DFT results

r²SCAN run on a-InGaZnO4 (cooling rate 3 K/ps), O atom (bonded to 2 In, 1 Ga and 1 Zn; to 1 In, 1 Ga and 1 Zn without the defect; 3.50 Å from the defect) at interstitial H (charge -1; as a hydroxyl; nearest metals Zn at 2.5 Å, Zn at 2.6 Å, Ga at 2.7 Å, Zn at 2.8 Å and Ga at 3.2 Å) (remark: not checked against measurements; a learned potential made the glass; metals trap two of the electrons, and in HSE06 such forms are almost never as stable as charge +1; includes a lasting rearrangement of the glass; without the cell's charged background, about 0.2 eV higher per unit of positive charge; with the core hole its sign may differ) finished: O 1s binding energy shift in the initial-state approximation, relative to the O mean in the pristine film = -0.20 eV, initial-state oxygen 1s core-electron binding energy minus that of the same atom without the defect = -0.25 eV